Computed values

C<sub>20</sub>H<sub>14</sub>N<sub>4</sub> (space group P-1), under 6 GPa pressure
functional: rVV10
hole effective mass (harmonic mean over directions): 1.353 m0